Calculated properties

gaseous Sr(dmap)2, dmap: 1-dimethylamino-2-propoxo | PBE0-D3(BJ) | dipole moment: 4.72 D | HOMO energy: -5.67 eV | calculated HOMO-LUMO gap: 4.76 eV | zero-point energy: 897.8 kJ/mol | standard entropy at 298 K: 591 J/(mol K) | harmonic wavenumber of the strongest infrared band: 2976 cm-1
gaseous LaCl3(PH3) | PBE0-D3(BJ) | dipole moment: 1.44 D | HOMO energy: -8.55 eV | calculated HOMO-LUMO gap: 6.98 eV | zero-point energy: 75.7 kJ/mol | standard entropy at 298 K: 434 J/(mol K) | harmonic wavenumber of the strongest infrared band: 318 cm-1
gaseous Cd(C11H22N2PSSe)2 (C11H22N2PSSe has SMILES CC(C)P(=S)(N=C([Se-])N1CCCC1)C(C)C), from the crystal with space group P-1, 2 formula units per primitive cell, an ordered model of a disordered crystal | rev-vdW-DF2 | dipole moment: 0.98 D | mean Cd-S bond length: 2.575 Å | mean Cd-Se bond length: 2.626 Å
gaseous Fe(iPr-fmd)3, iPr-fmd: N,N'-diisopropylformamidinato | PBE0-D3(BJ) (remark: a ground state's spin is unsure) | dipole moment: 0.51 D | HOMO energy: -5.47 eV | calculated HOMO-LUMO gap: 3.62 eV | zero-point energy: 1705.0 kJ/mol | standard entropy at 298 K: 909 J/(mol K) | harmonic wavenumber of the strongest infrared band: 1639 cm-1
gaseous AlMe2(OAc) | PBE0-D3(BJ) | dipole moment: 2.21 D | HOMO energy: -7.49 eV | calculated HOMO-LUMO gap: 7.00 eV | zero-point energy: 324.1 kJ/mol | standard entropy at 298 K: 412 J/(mol K) | harmonic wavenumber of the strongest infrared band: 1549 cm-1
single gas-phase pair of neutral C and In atoms, sign convention: + for a positive In end, state: lowest found | scalar-relativistic r2SCAN | dipole moment (0.15 Å apart): 0.23 D | dipole moment (0.2 Å apart): -0.60 D | dipole moment (0.25 Å apart): -0.42 D | dipole moment (0.3 Å apart): 1.23 D | dipole moment (0.35 Å apart): 0.80 D | dipole moment (0.4 Å apart): 0.20 D
single gas-phase pair of neutral In and W atoms, sign convention: + for a positive W end, state: lowest found | scalar-relativistic r2SCAN | dipole moment (0.4 Å apart): -0.06 D | dipole moment (0.45 Å apart): 2.41 D | dipole moment (0.5 Å apart): 4.02 D | dipole moment (0.6 Å apart): 1.95 D | dipole moment (0.7 Å apart): 4.42 D | dipole moment (0.8 Å apart): 4.26 D
single gas-phase pair of neutral Ne and Pb atoms, sign convention: + for a positive Pb end, state: lowest found | scalar-relativistic r2SCAN | dipole moment (0.6 Å apart): -1.26 D | dipole moment (0.7 Å apart): -0.25 D | dipole moment (0.8 Å apart): -0.30 D | dipole moment (0.9 Å apart): -3.63 D | dipole moment (1 Å apart): -5.82 D | dipole moment (1.1 Å apart): -4.80 D
gaseous TiCl2(OMe)2, name: dichlorodimethoxotitanium | ωB97M-V without VV10//ωB97X-D3(BJ) | dipole moment: 4.35 D
gaseous Ta(NtBu)F3 | PBE0-D3(BJ) | dipole moment: 1.39 D | HOMO energy: -7.77 eV | calculated HOMO-LUMO gap: 6.98 eV | zero-point energy: 349.2 kJ/mol | standard entropy at 298 K: 450 J/(mol K) | harmonic wavenumber of the strongest infrared band: 674 cm-1
gaseous SnCl3(StBu), name: (tert-butanethiolato)trichlorotin | ωB97M-V without VV10//ωB97X-D3(BJ) | dipole moment: 3.89 D
an isolated pair of neutral Pd and Pt atoms, lowest electronic state found, positive if the Pt end is positive | scalar-relativistic r2SCAN | dipole moment (0.9 Å apart): 0.89 D | dipole moment (1 Å apart): 1.37 D | dipole moment (1.1 Å apart): 1.84 D | dipole moment (1.2 Å apart): 0.52 D | dipole moment (1.3 Å apart): -0.05 D | dipole moment (1.4 Å apart): 0.24 D
gaseous W(OSi(OH)(OSiH3)2)Cl4 | ωB97X-D3(BJ) | dipole moment: 2.04 D
gaseous GeCl3(NEtMe) | PBE0-D3(BJ) | dipole moment: 2.92 D | HOMO energy: -7.19 eV | calculated HOMO-LUMO gap: 5.68 eV | zero-point energy: 302.9 kJ/mol | standard entropy at 298 K: 457 J/(mol K) | harmonic wavenumber of the strongest infrared band: 427 cm-1
gaseous Ta(C2H5)Cl4 | ωB97X-D3(BJ) | dipole moment: 1.88 D
gaseous [Pb(OH)2]2 | PBE0-D3(BJ) | dipole moment: 3.32 D | HOMO energy: -7.24 eV | calculated HOMO-LUMO gap: 5.85 eV | zero-point energy: 140.8 kJ/mol | standard entropy at 298 K: 437 J/(mol K) | harmonic wavenumber of the strongest infrared band: 456 cm-1
single gas-phase pair of neutral Si and Hg atoms, sign convention: + for a positive Hg end, state: lowest found | scalar-relativistic r2SCAN | dipole moment (0.6 Å apart): 1.60 D | dipole moment (0.7 Å apart): 2.56 D | dipole moment (0.8 Å apart): 3.51 D | dipole moment (0.9 Å apart): 1.22 D | dipole moment (1 Å apart): -1.06 D | dipole moment (1.1 Å apart): -0.32 D
gaseous NbI4 | PBE0-D3(BJ) | dipole moment: 0.00 D | HOMO energy: -6.05 eV | calculated HOMO-LUMO gap: 2.16 eV | zero-point energy: 7.1 kJ/mol | standard entropy at 298 K: 435 J/(mol K)
single gas-phase pair of neutral Sc and Sn atoms, sign convention: + for a positive Sn end, state: lowest found | scalar-relativistic r2SCAN | dipole moment (1.2 Å apart): -6.80 D | dipole moment (1.3 Å apart): -6.55 D | dipole moment (1.4 Å apart): -6.28 D | dipole moment (1.5 Å apart): -2.52 D | dipole moment (1.6 Å apart): -2.27 D | dipole moment (1.8 Å apart): -2.22 D
gaseous IF5 | PBE0-D3(BJ) | dipole moment: 2.38 D | HOMO energy: -10.64 eV | calculated HOMO-LUMO gap: 8.21 eV | zero-point energy: 30.4 kJ/mol | standard entropy at 298 K: 338 J/(mol K) | harmonic wavenumber of the strongest infrared band: 642 cm-1
gaseous In(C15H22BN6) (C15H22BN6 has SMILES Cc1cc(C)n([BH-](n2nc(C)cc2C)n2nc(C)cc2C)n1), from the crystal with space group Pnma, 4 formula units per primitive cell | rev-vdW-DF2 | dipole moment: 2.38 D | mean In-N bond length: 2.430 Å
gaseous PtF2 | PBE0-D3(BJ) (remark: spin-orbit coupling is treated only roughly) | dipole moment: 0.00 D | HOMO energy: -8.69 eV | calculated HOMO-LUMO gap: 3.47 eV | zero-point energy: 10.5 kJ/mol | standard entropy at 298 K: 264 J/(mol K) | harmonic wavenumber of the strongest infrared band: 741 cm-1
gaseous SnEt2 | PBE0-D3(BJ) | dipole moment: 0.56 D | HOMO energy: -5.76 eV | calculated HOMO-LUMO gap: 3.44 eV | zero-point energy: 334.3 kJ/mol | standard entropy at 298 K: 382 J/(mol K) | harmonic wavenumber of the strongest infrared band: 3027 cm-1
single gas-phase pair of neutral Ga and W atoms, sign convention: + for a positive W end, state: lowest found | scalar-relativistic r2SCAN | dipole moment (1.4 Å apart): 2.43 D | dipole moment (1.5 Å apart): 2.15 D | dipole moment (1.6 Å apart): 1.82 D | dipole moment (1.8 Å apart): 1.08 D | dipole moment (2 Å apart): 1.28 D | dipole moment (2.2 Å apart): 1.35 D
single gas-phase pair of neutral Kr and Nb atoms, sign convention: + for a positive Nb end, state: lowest found | scalar-relativistic r2SCAN | dipole moment (0.3 Å apart): -1.79 D | dipole moment (0.35 Å apart): -0.85 D | dipole moment (0.4 Å apart): -0.92 D | dipole moment (0.45 Å apart): 0.35 D | dipole moment (0.5 Å apart): -0.99 D | dipole moment (0.6 Å apart): -1.27 D
gaseous TiCpCl3 | PBE0-D3(BJ) | dipole moment: 4.38 D | HOMO energy: -7.89 eV | calculated HOMO-LUMO gap: 5.03 eV | zero-point energy: 235.5 kJ/mol | standard entropy at 298 K: 428 J/(mol K)
single gas-phase pair of neutral Cr and Bi atoms, sign convention: + for a positive Bi end, state: lowest found | scalar-relativistic r2SCAN | dipole moment (0.7 Å apart): 1.74 D | dipole moment (0.8 Å apart): 2.14 D | dipole moment (0.9 Å apart): -2.29 D | dipole moment (1 Å apart): -3.26 D | dipole moment (1.1 Å apart): -3.26 D | dipole moment (1.2 Å apart): -1.33 D
gaseous TiCp2(OEt)2 | PBE0-D3(BJ) | dipole moment: 0.59 D | HOMO energy: -6.11 eV | calculated HOMO-LUMO gap: 4.95 eV | zero-point energy: 815.7 kJ/mol | standard entropy at 298 K: 560 J/(mol K) | harmonic wavenumber of the strongest infrared band: 1157 cm-1
gaseous SiOCl(OH), name: chloro(hydroxo)oxosilicon | ωB97M-V without VV10//ωB97X-D3(BJ) | dipole moment: 2.97 D
gaseous Rh(SiClF2)(CO)2 | ωB97X-D3(BJ) | dipole moment: 4.35 D
gaseous Ir(NH2NH)(chd), chd: 1,3-cyclohexadiene | ωB97X-D3(BJ) | dipole moment: 2.71 D
gaseous CF2BrI, name: bromodifluoroiodomethane | ωB97M-V without VV10//ωB97X-D3(BJ) | dipole moment: 0.88 D